PBEsol predicts that BaLiN in P4_2/mmc, #131 has an elastic tensor component C33 of 93.95 GPa, an elastic tensor component C44 of 13.32 GPa, a ν (Hill average) of 0.330, a longitudinal sound velocity v_l (polycrystalline) of 4.054 km s⁻¹, a polycrystalline transverse sound velocity of 2.045 km s⁻¹ and a Debye temperature from elastic wave velocities of 251.7 K.
r²SCAN predicts that NaVNiAs2 in I-4m2 has an elastic tensor component C33 of 41.05 GPa, an elastic tensor component C44 of 7.53 GPa, a ν (Hill average) of 0.351, a longitudinal sound velocity v_l (polycrystalline) of 3.465 km s⁻¹, a polycrystalline transverse sound velocity of 1.658 km s⁻¹ and a Debye temperature from elastic wave velocities of 209.7 K.
PBEsol predicts that SnPd3Se5 in R3, #146 has an elastic tensor component C33 of 96.08 GPa, an elastic tensor component C44 of 32.05 GPa, a ν (Hill average) of 0.351, a longitudinal sound velocity v_l (polycrystalline) of 3.716 km s⁻¹, a polycrystalline transverse sound velocity of 1.781 km s⁻¹ and a Debye temperature from elastic wave velocities of 220.9 K.
PBEsol predicts that ScPdGa5 in P4/mmm has an elastic tensor component C33 of 160.6 GPa, an elastic tensor component C44 of 39.67 GPa, a ν (Hill average) of 0.322, a longitudinal sound velocity v_l (polycrystalline) of 4.528 km s⁻¹, a polycrystalline transverse sound velocity of 2.323 km s⁻¹ and a Debye temperature from elastic wave velocities of 301.7 K.